{"formula": "MoRe2B4", "sg": "Immm", "xc": "PET-OMat-S (machine-learned potential)", "remark": "without LO-TO splitting", "top zone-centre optical mode [cm-1]": 773}
{"formula": "Ba2BiBr", "sg": "R-3m", "case": "-3% biaxial strain in the (0001) plane", "xc": "hybrid DFT (HSE06)", "calculated E_gap [eV]": 1.27}